Calculated properties

crystal & symmetry & method & result \\
\hline
Na2LiZnBr5 & Cmc21 & r²SCAN+rVV10 shifted to the HSE06 gap & direct optical absorption onset E_onset at 1 μm⁻¹ 4.68 eV; calculated excess of the optical onset over the energy gap 0.10 eV; direct optical absorption onset E_onset at 10 μm⁻¹ 5.83 eV; 589 nm absorption coefficient due to k-conserving transitions 0.00 per μm; η_max of an ideal 0.5 μm thick solar cell (direct transitions only) 0.0 % \\
LaPd9Cu3 & C2/m & r²SCAN & unscreened intraband plasma energy 3.41 eV; minimum unscreened ħω_p over polarizations 3.11 eV; lowest-energy plasmon 8.09 eV; −ε′/ε″ (633 nm) 0.11; solar absorptivity of the opaque material 40 %; fraction of daylight transmitted by a 10-nm-thick film 24 % \\
Ba2IrZn & R3m & r²SCAN+rVV10 & Ba 5p orbital occupancy per atom 6.0; DOS-weighted average of E − EF over occupied Ba 5p states -14.07 eV; Ir 5d orbital occupancy per atom 8.8; DOS-weighted average of E − EF over occupied Ir 5d states -2.04 eV; Zn 3d orbital occupancy per atom 10; DOS-weighted average of E − EF over occupied Zn 3d states -7.28 eV \\
Zr4RhAl & I422 & r²SCAN & G 30.0 GPa; Young's modulus of elasticity 83.0 GPa; Poisson ratio 0.39; ρ_calc 6.78 g/cm^3; bulk modulus 121 GPa; AU 0.69 \\